DFT results

Sn4SeSTe2 in Pm; DFT (LDA); mean atomic volume 27.3 Å3/atom
Hf8C3N3S2 in P-3m1, neutral N vacancy (site 1 of 2), 48-atom cell, from the pure elements; DFT-PBEsol; formation enthalpy 3.32 eV
BaAu2 in I41/amd, (110) surface, 9.4 Å film; HSE12; computed Eg 0.00 eV
Rb2PbO3 in Pnma, Ga substituting for Pb, 1 in 4; DD-RSH-CAM (remark: doubtful); computed maximum gap around the Fermi energy 3.799 eV
Zr6PdSe2(10-10) surface in P-62m, thickness t = 12.9 Å; DFT-PBEsol; surface energy σ 1.39 J m-2
InGa5P2As4 in Cm; DFT-r2SCAN; cell parameter a 14.89 angstrom; b 3.990 angstrom; c-axis lattice parameter 9.564 angstrom
triiron aluminide in Fm-3m; DFT-PBEsol; electronic density of states near the Fermi level (within about 0.4 eV) 1.044 states/eV per atom; spin polarization P close to the Fermi level -20.39 %; maximum site-projected spin moment 2.300 μ_B [lab value: ordered moment = 2.16 μB (DO3, for Fe, 298 K, Fe_II site (8 Fe neighbours), spin moment, neutron diffraction)]
Mn2Fe3Al3(010) surface in Immm, thickness t = 5.9 Å; DFT-PBEsol (remark: doubtful); WF 4.95 eV